When a pair made of substitutional iron on the gallium site and substitutional sulfur on the nitrogen site (Fe(Ga)–S(N)) in hexagonal gallium mononitride (charge +1, spin 5/2, about C3v symmetry, nucleus: Ga with 4 N at 1.93 to 1.96 Å, 2.92 Å from the atom with the most spin, mean of 3 alike) is calculated with DFT-HSE06 (remark: the isotropic part lacks core polarization), the ⁶⁹Ga isotropic hyperfine coupling is 5.84 MHz and the b(⁶⁹Ga) (axial hf term, A∥ = a + 2b) is 1.04 MHz.